DFT results

Calculations on monoclinic Mg4In2Ga3 (No. 12) with r²SCAN yield a mean Bader basin volume (Mg) of 7.5 Å³, a mean Bader basin volume (In) of 34.1 Å³ and a mean Bader basin volume (Ga) of 28.7 Å³.
Calculations on tetragonal V2NiGe (No. 123) with r²SCAN yield a log moment slope with log volume of 2.67 and a hydrostatic bulk modulus of 169 GPa.